Computed values

We ran HSE06 hybrid DFT on Al on Hf's site near the interface of amorphous HfO2 on amorphous Al2O3 (1.6 Å into the amorphous HfO2 from interface 2, at a site bonded to 7 O) (remark: one site in one model; shallow levels aren't counted; includes a wider rearrangement of the stack) and found that its thermodynamically stable charge state for all Fermi levels in the gap of amorphous HfO2 is -1 e.